Calculated properties

Formula & System & Functional & Remark & Initial-state gallium 1s core-electron binding energy minus its mean value in the film without defects [eV] & Ga 1s binding energy shift in the initial-state approximation, relative to the same atom without the defect [eV] \\
\hline
amorphous In-Ga oxide (In:Ga = 1:5) & Ga atom (bonded to 5 O; to 4 O without the defect; 3.93 Å from the defect) at an O vacancy (charge +2; the missing O was bonded to 3 Ga; nearest metals Ga at 1.8 Å, Ga at 1.9 Å, Ga at 3.3 Å, Ga at 3.5 Å and Ga at 3.6 Å) & r²SCAN & not checked against measurements; a learned potential made the glass; includes a lasting rearrangement of the glass; without the cell's charged background, about 0.2 eV higher per unit of positive charge; with the core hole its sign may differ & 0.48 & 0.40 \\
amorphous ternary oxide containing gallium and zinc in a mole ratio of 1 to 2 & Ga atom (with a share of the trapped electrons; neighbours O at 1.84, 1.88 and 2.14 Å; nearest metal Ga at 2.56 Å; 1.49 Å from the defect) at an O vacancy holding one H (charge -1; as H on metal; the missing O was bonded to 3 Ga; nearest metals Ga at 1.5 Å, Ga at 1.9 Å, Ga at 2.0 Å, Zn at 2.5 Å and Zn at 3.4 Å) & r²SCAN & not checked against measurements; a learned potential made the glass; it may ionize in a larger cell; metals trap two of the electrons, and in HSE06 such forms are almost never as stable as charge +1; without the cell's charged background, about 0.2 eV higher per unit of positive charge; with the core hole its sign may differ & -0.48 & -0.23 \\